Calculations on Ga-site Sb in monoclinic InGaZnO4 (IGZO) (P2/m) (Ga and Zn ordered in rows, charge +1, spin 1/2, about Cs symmetry, nucleus: Sb with 5 O at 1.94 to 2.15 Å, part of the defect and with the most spin) with r²SCAN on HSE06 geometries (remark: this charge is never the stable one) yield an electric quadrupole coupling eQV_zz/h of the antimony-121 nucleus of 96.0 MHz and a local spin population from Voronoi analysis of 0.276 electrons.

With r²SCAN-D4/SMD//B3LYP-D4 with no outer waters, we obtain for the aqueous conversion of [MoOF3(OH)2]²⁻ (octahedral, doublet) to [MoO2F3]²⁻ (trigonal bipyramidal, doublet) (balanced with H2O(l)) (remark: not checked against measurements) a ΔG⦵ at 25 °C of 16.7 kJ/mol.

With transition-state theory with Eckart tunneling on r²SCAN-D4//ωB97X-D3(BJ), we obtain for the gas-phase reaction MoO2Br2 + SiH3OH → MoO(OSiH3)(OH)Br2 (second reactant: a molecular model of a lone silanol, in its smallest model; surface modeled: silica) (remark: not checked against measurements) a log₁₀[k∞(100 °C)/(cm³ molec⁻¹ s⁻¹)] of -21.6, a log₁₀[k∞(200 °C)/(cm³ molec⁻¹ s⁻¹)] of -20.3, a log₁₀[k∞(300 °C)/(cm³ molec⁻¹ s⁻¹)] of -19.4 and a log₁₀[k∞(400 °C)/(cm³ molec⁻¹ s⁻¹)] of -18.8.

With DD-r²SCAN, we obtain for interstitial H complexed with O-site N in monoclinic hafnium oxide (P2_1/c) (charge-state-specific ground-state geometry) (remark: not checked against measurements) a lowest principal value of the force dipole tensor at defect charge q = 0 (positive when it dilates the crystal) of -1.2 eV, an intermediate eigenvalue of the elastic dipole tensor in charge state 0 (positive for lattice expansion) of 2.3 eV and a maximum eigenvalue of the elastic dipole tensor Pij for q = 0 (positive = expansive) of 6.6 eV.

With r²SCAN+rVV10, we obtain for clean NiAl(110) with adsorbed TiCl4 (1.08 intact molecules per nm²) (remark: this method missed its lab check) an adsorption energy (negative if bound) of -1.76 eV.

Calculations on an I atom (in a molecule with no bond to the surface; accepting an H bond from N) of intact adsorbed SiH2I2 on amorphous Si3N4 surface with 4.3 NH2 and 4.3 NH groups per nm² (θ = 0.86 nm⁻²) with HSE06 ΔSCF on r²SCAN+rVV10 geometries (remark: not checked against measurements; one small patch, and a learned potential made the glass; the surface is metastable, as it has a lower form; partly dissociated, with a bond stretched by over 18%) yield a ΔEB(I 3d5/2) relative to Si-bonded I in SiH2I2 gas of -4.52 eV.

With r²SCAN-D4/SMD//B3LYP-D4 with 12 explicit outer waters, we obtain for the aqueous ligand exchange [Pd(H2O)4]²⁺ + Cl⁻ → [PdCl(H2O)3]⁺ + H2O (remark: the same calculation in ωB97M-V/SMD missed its lab check; the method's mean absolute error on like measurements is 1.9 log units; a structure keeps a stray imaginary mode) a log K for binding at 25 °C of 5.0.

With harmonic transition-state theory on optB88-vdW//rev-vdW-DF2, we obtain for CHOH* → COH* + H* on Ru(0001) (remark: the same calculation in rev-vdW-DF2 missed its lab check on barriers; the saddle is mainly another motion than the bond's breaking) a lg(k_fwd/s⁻¹) at 200 °C of 11.2, a lg(k_fwd/s⁻¹) at 300 °C of 11.6, a lg(k_fwd/s⁻¹) at 400 °C of 11.8 and a 300 °C reverse rate constant per site at unit coverages, log10(k/s⁻¹) of 2.3.

Calculations on single Ga atom on free-standing graphene with a C monovacancy with RPBE on r²SCAN+rVV10 geometries (remark: the same calculation in r2SCAN+rVV10 missed its lab check) yield a binding energy at the most stable site, relative to the free atom (positive = bound) of 3.64 eV, a transition-state energy for penetration relative to the free atom of -1.72 eV, an energy of the lowest-energy site referenced to the adatom on the pristine sheet of -3.16 eV and an energy difference between the penetration transition state and an adatom on the pristine sheet, positive if the transition state is higher of -1.24 eV.

With r²SCAN on HSE06 geometries, we obtain for O-site Cl in m-zirconia (charge 0, spin 1/2, on the O site with 3 Zr at a mean 2.09 Å, about C1 symmetry, nucleus: Zr with 7 O at 2.06 to 2.28 Å, 3.12 Å from the atom with the most spin) (remark: hardly checked against measurements for such a metal; the orbital term is left out, and may be large; the isotropic part lacks core polarization; in a test radical the isotropic part was over 25% off the all-electron value) a b(⁹¹Zr) (axial hf coupling, A∥ = a + 2b) of -6.22 MHz.

With harmonic transition-state theory on rev-vdW-DF2, we obtain for the reaction cyclo[CH2CHCHCHCHCHCHCH]* → cyclo[CHCHCHCHCHCHCHCH]* + H* on Cu(111) (remark: this method missed its lab check on barriers) a lg(k_fwd/s⁻¹) at 200 °C of 6.2, a lg(k_fwd/s⁻¹) at 300 °C of 7.5, a lg(k_fwd/s⁻¹) at 400 °C of 8.5 and a 300 °C reverse rate constant per site at unit coverages, log10(k/s⁻¹) of 5.3.

Calculations on H_i in a-In-Ga-O (In:Ga = 3:1) (180-atom supercell, sample 7) with HISS + transition-state theory with r²SCAN prefactors (remark: a learned potential made the glass; the activation energy is too high, to judge by measurements; the highest saddle's energy is only estimated) yield a lg(D / cm² s⁻¹) at 100 °C for q = +1 of -17.6, a lg(D / cm² s⁻¹) at 200 °C for q = +1 of -14.2, a lg(D / cm² s⁻¹) at 300 °C for q = +1 of -12.0 and a lg(D / cm² s⁻¹) at 400 °C for q = +1 of -10.4.